Simulation summary

Calculations on the Nb-vacancy pair (Nb(Hf)–v(O)) in monoclinic hafnium oxide (4-coordinate O site, mean O–Hf bond length 2.20 Å, spin-only moments 1 μB (charge 0) and 2 μB (charge -1)) with HISS + one-dimensional multiphonon theory with HSE06 coupling (remark: such values missed their lab check badly, and real capture can be far faster) yield a direct multiphonon capture cross-section at 300 K (electron capture at charge 0) of 4.5e-17 cm².

Calculations on rhombohedral alumina [R-3c] (corundum structure, uniaxial tension along [0001], all other stress components relaxed) with r²SCAN yield a distance between the Al-O neighbours that the load stretches most (at 0% tensile strain) of 1.967 Å, a distance between the Al-O neighbours that the load stretches most (at 1% tensile strain) of 1.972 Å, a distance between the Al-O neighbours that the load stretches most (at 2.5% tensile strain) of 1.980 Å, a distance between the Al-O neighbours that the load stretches most (at 5% tensile strain) of 1.994 Å, a distance between the Al-O neighbours that the load stretches most (at 7.5% tensile strain) of 2.012 Å and a distance between the Al-O neighbours that the load stretches most (at 10% tensile strain) of 2.033 Å.